Calculated properties

Task: estimate the DFT (PBEsol) result for Hf2TaC2N [P-3m1] (remark: without LO-TO splitting).
Answer: highest Γ-point phonon frequency 657 cm-1